crystal  system  functional  remark  stable charge state with the Fermi level at the VBM of orthorhombic HfO$_{2}$ [e]  q$_{stable}$ at E$_{F}$ = E$_{CBM}$ of orthorhombic HfO$_{2}$ [e]
H interstitial near the o-HfO$_{2}$(100)/a-SiO$_{2}$ interface  depth of 1.0 Å in amorphous SiO$_{2}$ from interface 2, 1 O neighbor(s) in charge state +1, 1 Hf and 1 Si neighbor(s) in charge state -1  HISS  one site in one model; shallow levels aren't counted  1  -1